First-principles data

Formula & Space group & Theory & Bulk modulus B [GPa] \\
\hline
ZrAgSn & F-43m & PET-OMat-S (machine-learned potential) & 92 \\